Task: estimate the scalar-relativistic MP2 result for a pair of neutral V and Ga atoms in vacuum (zero of energy at infinitely separated atoms, lowest electronic state obtained) (remark: not checked against measurements; far from CCSD(T), as second order isn't enough).
Answer: interaction energy (1.6 Å apart) 5.381 eV

Q: What does scalar-relativistic r2SCAN give for a pair of neutral Ni and I atoms in vacuum (lowest electronic state found, unrestricted calculation)?
A: The net number of unpaired spins (0.3 Å apart) is 3, the net number of unpaired spins (0.4 Å apart) is 1, the net number of unpaired spins (0.45 Å apart) is 1, the net number of unpaired spins (0.5 Å apart) is 1, the net number of unpaired spins (0.6 Å apart) is 1 and the net number of unpaired spins (0.7 Å apart) is 1.

Task: estimate the r2SCAN+rVV10 result for the reaction BH3(g) + H* → BH2* + H2(g) (exchange with a surface group; the two bonds swap partners) at a surface Si atom on Si(111)-H surface (periodic surface cell, 1.15 nm²).
Answer: zero-point correction to the adsorption energy before reaction 0.12 eV and zero-point correction to the reaction energy (from the separated reactants to the separated products) -0.10 eV

Q: What does r2SCAN+rVV10 give for an O atom (in CH3O; bonded to C, and to 3 Mo of the surface) of reacted SiMe3(OMe) (split into C3H9Si (on O) and CH3O (on Mo)) on Mo(110) with half a monolayer of O adsorbed at three-fold hollows in a (2×1) pattern (surface coverage 0.89 nm⁻²) (remark: other products may be lower)?
A: The bond length O-C is 1.44 Å, the shortest bond length O-Mo (to the surface) is 2.11 Å, the longest bond length O-Mo (to the surface) is 2.22 Å and the height above the adsorbate-free surface's top heavy atom is 0.3 Å.

Q: What does transition-state theory on r2SCAN+rVV10 give for the reaction O-H* + MoCl5 → O-MoCl4* + HCl at a full inhibitor layer of (dimethylamino)trimethylsilane (bound by SiMe3(NMe2) + H* → SiC3H9* + C2H7N; 3.9 per nm²) on a-Ta2O5 slab with 4.7 surface OH per nm² (cell footprint 1.27 nm², gas pressure set to 10 Pa) (remark: not checked against measurements; a surface atom is drawn up, over an unknown barrier; from a constrained structure, not a true saddle; one patch of a glass that a learned potential made; the slab has a lower form; with estimated vibrations)?
A: The log10 of the prefactor of the reaction from the adsorbed state in s⁻¹ (400 °C) is 12.4 and the log10 of the rate constant of the reaction from the adsorbed state in s⁻¹ (400 °C) is -18.5.

Task: estimate the ωB97M-V//ωB97X-D3(BJ) result for the gas-phase dissociative ionization e⁻ + TaCl4(NHMe) → TaCl4 + NHMe⁺ (rearranged) + 2 e⁻ (remark: not checked against measurements).
Answer: thermochemical threshold energy at 0 K 9.30 eV

Q: What does PBE0-D3(BJ)//ωB97X-D3(BJ) give for the gas-phase dissociative electron attachment e⁻ + Nb(NtBu) → Nb + NtBu⁻ (remark: not checked against measurements)?
A: The thermochemical threshold energy at 0 K is 4.89 eV.

Q: What does rev-vdW-DF2 give for Mn on 1L 1T-HfS2 (one adsorbed atom) (remark: the same calculation in r2SCAN+rVV10 missed its lab check on barriers)?
A: The hopping diffusion barrier in the easiest direction is 0.692 eV.

Task: estimate the LAK with a full core hole on r2SCAN geometries result for an O atom (neighbours Zn at 1.87 Å (which has 4 O), Zn at 2.07 Å (4 O), In at 2.10 Å (5 O), Zn at 2.44 Å (5 O); 3.99 Å from the defect) at an O vacancy (charge 0; the missing O was bonded to 1 Ga and 2 Zn; nearest metals Ga at 1.5 Å, Zn at 1.7 Å, Zn at 1.7 Å, Zn at 3.4 Å and Zn at 3.4 Å) in amorphous In-Ga-Zn-O (In:Ga:Zn = 1:1:4) (broadening of 1 eV, energy axis shifted so the ZnO peak matches experiment) (remark: such values missed their lab check; a learned potential made the glass).
Answer: onset of the O K-edge absorption (where the cross-section reaches 0.25 Mb) 531.18 eV, centroid of the O K-edge absorption (over 528 to 548 eV) 538.15 eV, peak energy of the O K-edge absorption (1st of 3 peaks) 532.9 eV, peak energy of the O K-edge absorption (2nd of 3 peaks) 536.3 eV and peak energy of the O K-edge absorption (3rd of 3 peaks) 538.9 eV

Task: estimate the rev-vdW-DF2 result for adsorbed MoF on β-phase Mo2N(001) with a mixed Mo–N termination (remark: this method missed its lab check).
Answer: formation energy (against Mo(s), HF(g) and H2(g)) -0.13 eV

Q: What does transition-state theory on r2SCAN+rVV10 give for (1,3-cyclohexadiene)(p-cymene)ruthenium adsorbed on a full inhibitor layer of acetic acid (bound by AcOH + OH* → C2H3O2* + H2O; 0.7 per nm²) on SiOCH model surface of methylated a-SiO2 (2.8 Si-CH3/nm², 1.4 OH/nm²) (simulation cell cross-section 1.45 nm²) (remark: not checked against measurements; one patch of a glass that a learned potential made; the slab may have a lower form; with estimated vibrations)?
A: The Arrhenius activation energy of molecular desorption (250 °C) is 0.64 eV, the log10 of the prefactor of molecular desorption in s⁻¹ (250 °C) is 18.9, the log10 of the rate constant of molecular desorption in s⁻¹ (150 °C) is 11.3 and the log10 of the rate constant of molecular desorption in s⁻¹ (250 °C) is 12.7.

Task: estimate the RPBE//rev-vdW-DF2 result for dissociation of adsorbed Si2Cl6 into SiCl2SiCl3* and Cl* on Si-terminated CoSi2(111) (remark: the reactant is unbound in this method, so this means little).
Answer: activation barrier from the adsorbed reactant 1.33 eV

Q: What does transition-state theory on rev-vdW-DF2//r2SCAN+rVV10 give for the reaction HfCl4 → HfCl3* + Cl* at a full inhibitor layer of butyl(dimethylamino)dimethylsilane (bound by SiMe2(nBu)(NMe2) → SiC8H20N* + ½ H2; 1.3 per nm²), less one molecule per cell, on clean copper (111) surface (cell footprint 1.48 nm², gas pressure set to 10 Pa) (remark: not checked against measurements; with estimated vibrations)?
A: The Arrhenius activation energy of the reaction from the adsorbed state (250 °C) is 0.15 eV, the log10 of the rate constant of the reaction from the adsorbed state in s⁻¹ (250 °C) is 11.6, the log10 of the reverse rate constant in s⁻¹ (250 °C) is 11.7 and the log10 of the forward rate per site in s⁻¹, ignoring the reverse reaction (250 °C) is 4.1.

Q: What does CCSD(T)//ωB97X-D3(BJ) give for the gas-phase dissociative ionization e⁻ + NbMe → Nb⁺ + CH3 + 2 e⁻ (remark: not checked against measurements; an atom's spin-orbit lowering may be too small)?
A: The thermochemical threshold energy at 0 K is 9.30 eV.

Q: What does HSE06 ΔSCF on r2SCAN geometries give for an O atom (of a hydroxyl; neighbours Ga at 1.84 Å (which has 4 O), Zn at 1.93 Å (4 O); H at 1.039 Å; 1.04 Å from the defect) at interstitial H (charge -1; as a hydroxyl; nearest metals Ga at 2.2 Å, Zn at 2.2 Å, Ga at 2.5 Å, Zn at 2.6 Å and In at 3.1 Å) in amorphous In-Ga-Zn-O (In:Ga:Zn = 4:2:3) (remark: a learned potential made the glass; metals trap two of the electrons, and in HSE06 such forms are almost never as stable as charge +1; includes a lasting rearrangement of the glass; without the cell's charged background, about 0.2 eV higher per unit of positive charge)?
A: The core-level O 1s binding-energy shift (relative to its element's mean in the defect-free film) is 0.51 eV.

Q: What does optB88-vdW//rev-vdW-DF2 give for the reaction H2O* + Br* → HBr* + OH* on Si-terminated Mo3Si(110) (remark: the same calculation in rev-vdW-DF2 missed its lab check)?
A: The activation barrier from the separately adsorbed reactants is 0.72 eV.

Q: What does DFT-r2SCAN give for a regular In-O bond near the interface of amorphous HfO2 on amorphous InGaZn4O7 (0.7 Å into the amorphous InGaZn4O7 from interface 2, total charge 0, reaction: among the atoms of In-O + HF, a step that breaks Ga-F, Zn-O, Zn-O, Zn-O, O-Hf, Hf-O, Hf-O and O-H and forms Zn-F, Zn-O, Zn-O, O-Hf, O-Hf, Hf-O, Hf-O and O-H) (remark: one path at one site in one model; an end point may not be fully relaxed; may include a change elsewhere in the stack; not checked against measurements)?
A: The energy of the initial state relative to the neutral site alone and HF in the gas is -1.01 eV and the energy of the final state relative to the neutral site alone and HF in the gas is -0.84 eV.

Task: estimate the HISS result for a N-on-Al antisite defect in aluminum nitride (AlN) (N↑ − N↓ equivalent to 0 μB at q = +2 and 1 μB at q = +1) (remark: a lower electronic state was found; the carrier changes its orbital on the way; such barriers missed their lab check, and real ones can be far lower).
Answer: classical capture barrier from the configuration-coordinate curves (hole capture at charge +1) 0.07 eV

Q: What does RPBE on r2SCAN geometries give for a Zn-on-Ni substitution in orthorhombic nickel monosilicide (NiSi) in Pnma, No. 62 (rich conditions defined by equilibrium with the elemental solids or by vacancy formation energies falling to zero, other intermetallic or compound phases disregarded) (remark: not checked against measurements)?
A: The solution energy (Ni-rich, Zn from bulk Zn) is 2.19 eV and the solution energy (Si-rich, Zn from bulk Zn) is 1.26 eV.

Task: estimate the ωB97M(2)//PBE0-D3(BJ) result for the gas-phase reaction SiH3(OiPr) → SiH2(OiPr) + H.
Answer: bond dissociation enthalpy at 298 K 386.9 kJ/mol

Q: What does harmonic transition-state theory on r2SCAN+rVV10//rev-vdW-DF2 give for AlCl2* → AlCl* + Cl* on Ir(111) (remark: the same calculation in rev-vdW-DF2 missed its lab check on barriers)?
A: The log10 of the forward rate constant in s⁻¹ (200 °C) is 8.8, the log10 of the forward rate constant in s⁻¹ (300 °C) is 9.5, the log10 of the forward rate constant in s⁻¹ (400 °C) is 10.0 and the log10 of the backward rate constant in s⁻¹ (300 °C, per site at unit coverages) is 9.5.

Q: What does ωB97M-V//ωB97X-D3(BJ) give for gaseous GeF4(py) (name: tetrafluoro(pyridine)germanium)?
A: The C 2p share of the orbital emptied by vertical ionization is 97 % and the root-mean-square radius of the orbital emptied by vertical ionization is 1.7 Å.

Task: estimate the DFT-r2SCAN result for interstitial Mg in Si2N2O in Cmc21 (in the lowest form on its migration path) (remark: not checked against measurements).
Answer: relaxation volume (charge +2, Fermi level at the valence band top) -12.9 Å³ and relaxation volume (charge +2, Fermi level at the conduction band bottom) 8.4 Å³

Task: estimate the DFT-r2SCAN result for an In atom (with a share of the trapped electrons; neighbours O at 2.15, 2.21, 2.22, 2.28 and 2.59 Å; nearest metal In at 2.96 Å; 1.9 Å from the defect) at an O vacancy (charge 0; the missing O was bonded to 2 In and 1 Zn; nearest metals In at 1.8 Å, In at 1.9 Å, Zn at 2.0 Å, Ga at 3.0 Å and Zn at 3.4 Å) in amorphous InGaZnO4 generated with a cooling rate of 3 K/ps (remark: not checked against measurements; a learned potential made the glass; with the core hole its sign may differ).
Answer: initial-state In 1s binding-energy shift (relative to its element's mean in the defect-free film) 0.48 eV and initial-state In 1s binding-energy shift (relative to the same atom without the defect) 0.39 eV